{"compound": "gas-phase reaction In(NEtMe) → InH + MeN=CHMe", "method": "transition-state theory on ωB97M(2)//PBE0-D3(BJ)", "remark": "not checked against measurements; the saddle lies below the separated products", "log10[k∞(200 °C)/s⁻¹]": -0.3, "log10[k∞(300 °C)/s⁻¹]": 2.2, "log10[k∞(400 °C)/s⁻¹]": 4.0}
{"compound": "gas-phase reaction InH2(CF3) → InH + CHF3", "method": "transition-state theory on CCSD(T)//PBE0-D3(BJ)", "remark": "not checked against measurements", "log10[k∞(200 °C)/s⁻¹]": -9.9, "log10[k∞(300 °C)/s⁻¹]": -5.8, "log10[k∞(400 °C)/s⁻¹]": -2.9}
{"compound": "gas-phase reaction As(OEt)3 → AsH(OEt)2 + MeCHO", "method": "transition-state theory on CCSD(T)//PBE0-D3(BJ)", "remark": "not checked against measurements", "log10[k∞(200 °C)/s⁻¹]": -11.4, "log10[k∞(300 °C)/s⁻¹]": -7.2, "log10[k∞(400 °C)/s⁻¹]": -4.2}
{"compound": "the gas-phase reaction InCl2(NHEt) → InCl2(NH2) + C2H4", "method": "transition-state theory on r²SCAN-D4//ωB97M-V", "remark": "not checked against measurements", "log10[k∞(200 °C)/s⁻¹]": -13.4, "log10[k∞(300 °C)/s⁻¹]": -8.7, "log10[k∞(400 °C)/s⁻¹]": -5.4}
{"compound": "gas-phase reaction VO(OtBu)3 → VO(OH)(OtBu)2 + Me2C=CH2", "method": "transition-state theory on CCSD(T)//PBE0-D3(BJ)", "remark": "not checked against measurements", "log10[k∞(200 °C)/s⁻¹]": -11.3, "log10[k∞(300 °C)/s⁻¹]": -6.8, "log10[k∞(400 °C)/s⁻¹]": -3.6}
{"compound": "the gas-phase reaction Si(NEtMe)(OMe)3 → SiH(OMe)3 + MeN=CHMe", "method": "transition-state theory on ωB97M-V//PBE0-D3(BJ)", "remark": "not checked against measurements", "log10[k∞(200 °C)/s⁻¹]": -21.1, "log10[k∞(300 °C)/s⁻¹]": -15.1, "log10[k∞(400 °C)/s⁻¹]": -10.9}
{"compound": "gas-phase reaction PH2(NHtBu) → PH2(NH2) + Me2C=CH2", "method": "transition-state theory on PBE0-D3(BJ)", "remark": "not checked against measurements", "log10[k∞(200 °C)/s⁻¹]": -17.2, "log10[k∞(300 °C)/s⁻¹]": -11.7, "log10[k∞(400 °C)/s⁻¹]": -7.9}
{"compound": "the gas-phase reaction BiH2(NEtMe) → BiH + HNEtMe", "method": "transition-state theory on ωB97M(2)//PBE0-D3(BJ)", "remark": "not checked against measurements; the products need a change of spin", "log10[k∞(200 °C)/s⁻¹]": -1.9, "log10[k∞(300 °C)/s⁻¹]": 0.8, "log10[k∞(400 °C)/s⁻¹]": 2.6}
{"compound": "gas-phase reaction GeCl3(OMe) → GeHCl3 + HCHO", "method": "transition-state theory on ωB97M-V//PBE0-D3(BJ)", "remark": "not checked against measurements", "log10[k∞(200 °C)/s⁻¹]": -20.0, "log10[k∞(300 °C)/s⁻¹]": -14.2, "log10[k∞(400 °C)/s⁻¹]": -10.2}
{"compound": "gas-phase reaction TeH(OSiMe3) → Te + SiMe3(OH)", "method": "transition-state theory on PBE0-D3(BJ)", "remark": "not checked against measurements; the products need a change of spin", "log10[k∞(200 °C)/s⁻¹]": -5.3, "log10[k∞(300 °C)/s⁻¹]": -2.1, "log10[k∞(400 °C)/s⁻¹]": 0.2}
{"compound": "gas-phase reaction BiH2(NiPr2) → BiH3 + iPrN=CMe2", "method": "transition-state theory on r²SCAN-D4//PBE0-D3(BJ)", "remark": "not checked against measurements", "log10[k∞(200 °C)/s⁻¹]": -10.3, "log10[k∞(300 °C)/s⁻¹]": -6.1, "log10[k∞(400 °C)/s⁻¹]": -3.2}
{"compound": "gas-phase reaction SiH2(NEt2)2 → Si(NEt2)2 + H2", "method": "transition-state theory on PBE0-D3(BJ)", "remark": "not checked against measurements", "log10[k∞(200 °C)/s⁻¹]": -18.6, "log10[k∞(300 °C)/s⁻¹]": -13.0, "log10[k∞(400 °C)/s⁻¹]": -9.1}